r²SCAN run on monoclinic Mo₃IrO₈ (P2/m, monoclinic) finished: mass density = 7.484 g/cm^3, mean nearest-neighbour distance = 1.983 Å, a = 4.601 Å, b lattice parameter = 3.184 Å, cell parameter along the c axis = 9.210 Å, β (conventional cell) = 90.34 degrees
r²SCAN run on orthorhombic HfSn₃O₈ (Immm, orthorhombic) finished: mass density = 7.494 g/cm^3, mean nearest-neighbour distance = 2.065 Å, a = 6.419 Å, b lattice parameter = 6.752 Å, cell parameter along the c axis = 6.775 Å, avg. distance from Sn to its 6 NNs = 2.072 Å